Simulation summary

Q: What does r²SCAN+rVV10 give for C11H14ClN3O2S (P-1, #2)?
A: The ∂Eg/∂p is -102 meV/GPa, the theoretical ∂Eg/∂(ln V) is 1.25 eV, the theoretical direct band gap deformation potential ∂Eg,dir/∂ln V is 1.19 eV and the hydrostatic bulk modulus is 12.2 GPa.

Task: estimate the r²SCAN+rVV10 result for C3H5KO4 (P2_1/c, #14).
Answer: ∂Eg/∂p -2.8 meV/GPa, theoretical ∂Eg/∂(ln V) 0.06 eV, theoretical direct band gap deformation potential ∂Eg,dir/∂ln V 0.22 eV and hydrostatic bulk modulus 22.7 GPa